r²SCAN molecular dynamics gives a recoiling Sb atom in Sb2Te3 (tetradymite structure, bonded to 6 Te, 140-atom cell at 0 K, at r2SCAN+rVV10's lattice, kicked along [-0.49 -0.51 1 -0.26], 24° from pointing at a bonded neighbour, on a line that passes 1.3 Å from the Te atom 2.9 Å ahead, one trajectory after a recoil of 13.1 eV) a recoil atom displacement after 861.74 fs of 4.39 Å and a recoil atom displacement after 1289.24 fs of 3.67 Å.